DFT results

Calculations on KSSeY [R3m] with r²SCAN+rVV10 yield a minimum Y–S interatomic distance of 2.77 Å, a minimum Y–Se interatomic distance of 2.86 Å and a minimum K–S interatomic distance of 3.19 Å.